DFT results

r2SCAN run on monoclinic zirconia, substitutional Nb impurity at the Zr site next to a substitutional Sc impurity at the Zr site (Nb_Zr–Sc_Zr), in the q = 0 charge state (remark: such values missed their lab check, which had only other elements) finished: initial-state Zr 3d binding-energy shift from the perfect crystal (one atom 3.2 Å from the defect's centre) = 0.08 eV